Simulation summary

silanol-terminated SiO2(101) in the α-cristobalite structure, α_OH = 4.9 OH/nm² (single silanols only), reaction O-Zr(NMe2)3* + NH2 → O-Zr(NMe2)2(NMeCH2)* + NH3 (hydrogen abstraction by a radical; following O-H* + Zr(NMe2)4 → O-Zr(NMe2)3* + HNMe2; the grafted Zr is bonded to one O and one OH of the surface), slab model with a 1.63 nm² lateral cell
functional: transition-state theory on r²SCAN+rVV10
remark: not checked against measurements; a lower path may exist; depends on whether the radical takes a hydrogen bond; the starting surface has a lower form
log10(rate/s⁻¹) per free site from the gas at 1 Torr, 100 °C: 4.8
log10(rate/s⁻¹) per free site from the gas at 1 Torr, 200 °C: 4.6
log10(rate/s⁻¹) per free site from the gas at 1 Torr, 300 °C: 4.5
log10(rate/s⁻¹) per free site from the gas at 1 Torr, 400 °C: 4.4